Computed values

r²SCAN+rVV10 with HSE06 band edges predicts that the rhombohedral AlF₃ (101̄4)/rhombohedral CuRhO₂ (101̄4) interface has a band offset VBM(AlF₃) − VBM(CuRhO₂) of -5.02 eV and a band offset CBM(AlF₃) − CBM(CuRhO₂) of 3.43 eV.